DFT results

compound, space group, theory, result
gold tantalum selenide AuTaSe, "C2/m, No. 12", "PET-MAD, harmonic, on a structure that the potential relaxed and DFT didn't", "lowest Γ-point optical phonon frequency from a machine-learned potential (negative if imaginary) 3 cm⁻¹; highest Γ-point phonon frequency without LO-TO splitting (machine-learning potential) 275 cm⁻¹; lowest phonon frequency at cell-doubling wavevectors from a machine-learning potential (negative if imaginary) -57 cm⁻¹; MLIP minimum phonon frequency ω_min (negative if imaginary, otherwise 0) -57 cm⁻¹; phonon ω_max (MLIP) 281 cm⁻¹"
Bi4TeS5, "P21/m, No. 11", "PET-MAD, harmonic, on a structure that the potential relaxed and DFT didn't", lowest Γ-point optical phonon frequency from a machine-learned potential (negative if imaginary) -3 cm⁻¹; highest Γ-point phonon frequency without LO-TO splitting (machine-learning potential) 295 cm⁻¹; lowest phonon frequency at cell-doubling wavevectors from a machine-learning potential (negative if imaginary) -2 cm⁻¹; phonon ω_max (MLIP) 295 cm⁻¹
NiAlAsSe, P-3m1, "PET-MAD, harmonic, on a structure that the potential relaxed and DFT didn't", "lowest Γ-point optical phonon frequency from a machine-learned potential (negative if imaginary) 25 cm⁻¹; highest Γ-point phonon frequency without LO-TO splitting (machine-learning potential) 428 cm⁻¹; lowest phonon frequency at cell-doubling wavevectors from a machine-learning potential (negative if imaginary) 8 cm⁻¹; MLIP minimum phonon frequency ω_min (negative if imaginary, otherwise 0) 0 cm⁻¹; phonon ω_max (MLIP) 430 cm⁻¹; first moment of the normalised phonon DOS from a machine-learned potential 197 cm⁻¹"
ScSbSe2, P21/m, "PET-MAD, harmonic, on a structure that the potential relaxed and DFT didn't", "lowest Γ-point optical phonon frequency from a machine-learned potential (negative if imaginary) 28 cm⁻¹; highest Γ-point phonon frequency without LO-TO splitting (machine-learning potential) 287 cm⁻¹; lowest phonon frequency at cell-doubling wavevectors from a machine-learning potential (negative if imaginary) 17 cm⁻¹; MLIP minimum phonon frequency ω_min (negative if imaginary, otherwise 0) 0 cm⁻¹; phonon ω_max (MLIP) 287 cm⁻¹; first moment of the normalised phonon DOS from a machine-learned potential 143 cm⁻¹"
indium rhodium vanadium oxide InRhVO6, "Pmmn, No. 59", "PET-OMat, harmonic, on a structure that the potential relaxed and DFT didn't", "lowest Γ-point optical phonon frequency from a machine-learned potential (negative if imaginary) 34 cm⁻¹; highest Γ-point phonon frequency without LO-TO splitting (machine-learning potential) 951 cm⁻¹; lowest phonon frequency at cell-doubling wavevectors from a machine-learning potential (negative if imaginary) 17 cm⁻¹; MLIP minimum phonon frequency ω_min (negative if imaginary, otherwise 0) 0 cm⁻¹; phonon ω_max (MLIP) 951 cm⁻¹; first moment of the normalised phonon DOS from a machine-learned potential 380 cm⁻¹"
InGeSb, "P3, No. 143", "a learned potential, harmonic, on a structure that the potential relaxed and DFT didn't", "lowest Γ-point optical phonon frequency from a machine-learned potential (negative if imaginary) 14 cm⁻¹; highest Γ-point phonon frequency without LO-TO splitting (machine-learning potential) 299 cm⁻¹; lowest phonon frequency at cell-doubling wavevectors from a machine-learning potential (negative if imaginary) 8 cm⁻¹; MLIP minimum phonon frequency ω_min (negative if imaginary, otherwise 0) 0 cm⁻¹; phonon ω_max (MLIP) 300 cm⁻¹; first moment of the normalised phonon DOS from a machine-learned potential 142 cm⁻¹"
calcium magnesium rhodium oxide CaMgRh2O5, "P2/m, No. 10", "PET-MAD, harmonic, on a structure that the potential relaxed and DFT didn't", "lowest Γ-point optical phonon frequency from a machine-learned potential (negative if imaginary) 78 cm⁻¹; highest Γ-point phonon frequency without LO-TO splitting (machine-learning potential) 611 cm⁻¹; lowest phonon frequency at cell-doubling wavevectors from a machine-learning potential (negative if imaginary) 48 cm⁻¹; MLIP minimum phonon frequency ω_min (negative if imaginary, otherwise 0) 0 cm⁻¹; phonon ω_max (MLIP) 647 cm⁻¹; first moment of the normalised phonon DOS from a machine-learned potential 377 cm⁻¹"
Ni4AlPSe4, "P-3m1, No. 164", "PET-OMat, harmonic, on a structure that the potential relaxed and DFT didn't", "lowest Γ-point optical phonon frequency from a machine-learned potential (negative if imaginary) 16 cm⁻¹; highest Γ-point phonon frequency without LO-TO splitting (machine-learning potential) 427 cm⁻¹; lowest phonon frequency at cell-doubling wavevectors from a machine-learning potential (negative if imaginary) -13 cm⁻¹; MLIP minimum phonon frequency ω_min (negative if imaginary, otherwise 0) -13 cm⁻¹; phonon ω_max (MLIP) 427 cm⁻¹"
lanthanum nickel manganese nitride LaNiMn2N3, "Cmcm, No. 63", "PET-OMat, harmonic, on a structure that the potential relaxed and DFT didn't", "lowest Γ-point optical phonon frequency from a machine-learned potential (negative if imaginary) 26 cm⁻¹; highest Γ-point phonon frequency without LO-TO splitting (machine-learning potential) 704 cm⁻¹; lowest phonon frequency at cell-doubling wavevectors from a machine-learning potential (negative if imaginary) -128 cm⁻¹; MLIP minimum phonon frequency ω_min (negative if imaginary, otherwise 0) -128 cm⁻¹; phonon ω_max (MLIP) 704 cm⁻¹"
Cu5AlO4, P-3m1, "PET-MAD, harmonic, on a structure that the potential relaxed and DFT didn't", "lowest Γ-point optical phonon frequency from a machine-learned potential (negative if imaginary) 37 cm⁻¹; highest Γ-point phonon frequency without LO-TO splitting (machine-learning potential) 771 cm⁻¹; lowest phonon frequency at cell-doubling wavevectors from a machine-learning potential (negative if imaginary) 16 cm⁻¹; MLIP minimum phonon frequency ω_min (negative if imaginary, otherwise 0) 0 cm⁻¹; phonon ω_max (MLIP) 771 cm⁻¹; first moment of the normalised phonon DOS from a machine-learned potential 320 cm⁻¹"
gadolinium zirconium oxide GdZrO4, "C2/m, No. 12", "PET-OMat, harmonic, on a structure that the potential relaxed and DFT didn't", "lowest Γ-point optical phonon frequency from a machine-learned potential (negative if imaginary) 82 cm⁻¹; highest Γ-point phonon frequency without LO-TO splitting (machine-learning potential) 904 cm⁻¹; lowest phonon frequency at cell-doubling wavevectors from a machine-learning potential (negative if imaginary) 62 cm⁻¹; MLIP minimum phonon frequency ω_min (negative if imaginary, otherwise 0) 0 cm⁻¹; phonon ω_max (MLIP) 904 cm⁻¹; first moment of the normalised phonon DOS from a machine-learned potential 331 cm⁻¹"
bismuth zirconium oxide Bi2ZrO5, "Pnma, No. 62", "PET-MAD, harmonic, on a structure that the potential relaxed and DFT didn't", lowest Γ-point optical phonon frequency from a machine-learned potential (negative if imaginary) 31 cm⁻¹; highest Γ-point phonon frequency without LO-TO splitting (machine-learning potential) 798 cm⁻¹; lowest phonon frequency at cell-doubling wavevectors from a machine-learning potential (negative if imaginary) 18 cm⁻¹; phonon ω_max (MLIP) 798 cm⁻¹
cobalt gallium selenide CoGa2Se3, "Pm, No. 6", "PET-OMat, harmonic, on a structure that the potential relaxed and DFT didn't", lowest Γ-point optical phonon frequency from a machine-learned potential (negative if imaginary) 6 cm⁻¹; highest Γ-point phonon frequency without LO-TO splitting (machine-learning potential) 296 cm⁻¹; lowest phonon frequency at cell-doubling wavevectors from a machine-learning potential (negative if imaginary) -6 cm⁻¹; phonon ω_max (MLIP) 298 cm⁻¹
Hf2SiO6, "P2/c, No. 13", "PET-MAD, harmonic, on a structure that the potential relaxed and DFT didn't", "lowest Γ-point optical phonon frequency from a machine-learned potential (negative if imaginary) 34 cm⁻¹; highest Γ-point phonon frequency without LO-TO splitting (machine-learning potential) 1029 cm⁻¹; lowest phonon frequency at cell-doubling wavevectors from a machine-learning potential (negative if imaginary) 14 cm⁻¹; MLIP minimum phonon frequency ω_min (negative if imaginary, otherwise 0) 0 cm⁻¹; phonon ω_max (MLIP) 1086 cm⁻¹; first moment of the normalised phonon DOS from a machine-learned potential 427 cm⁻¹"
Ni-Al-Sn compound Ni3AlSn, "P2/m, No. 10", "PET-MAD, harmonic, on a structure that the potential relaxed and DFT didn't", "lowest Γ-point optical phonon frequency from a machine-learned potential (negative if imaginary) 13 cm⁻¹; highest Γ-point phonon frequency without LO-TO splitting (machine-learning potential) 395 cm⁻¹; lowest phonon frequency at cell-doubling wavevectors from a machine-learning potential (negative if imaginary) 6 cm⁻¹; MLIP minimum phonon frequency ω_min (negative if imaginary, otherwise 0) 0 cm⁻¹; phonon ω_max (MLIP) 406 cm⁻¹; first moment of the normalised phonon DOS from a machine-learned potential 201 cm⁻¹"
lanthanum aluminum selenide La2AlSe5, "Cm, No. 8", "PET-MAD, harmonic, on a structure that the potential relaxed and DFT didn't", "lowest Γ-point optical phonon frequency from a machine-learned potential (negative if imaginary) 29 cm⁻¹; highest Γ-point phonon frequency without LO-TO splitting (machine-learning potential) 404 cm⁻¹; lowest phonon frequency at cell-doubling wavevectors from a machine-learning potential (negative if imaginary) 23 cm⁻¹; MLIP minimum phonon frequency ω_min (negative if imaginary, otherwise 0) 0 cm⁻¹; phonon ω_max (MLIP) 418 cm⁻¹; first moment of the normalised phonon DOS from a machine-learned potential 144 cm⁻¹"